{"compound": "amorphous HfO2 with 6.7×10¹⁴ OH/cm²", "system": "tris(cyclopentadienyl)lanthanum adsorbed, 1.19 nm² of surface per supercell", "method": "r2SCAN+rVV10", "remark": "one patch of a glass that a learned potential made", "shortest distance from the molecule's La to the surface's O [Å]": 2.62, "elongation of the molecule's most stretched La-C bond on adsorption [%]": 4, "net Bader charge of the adsorbed molecule [e]": -0.03}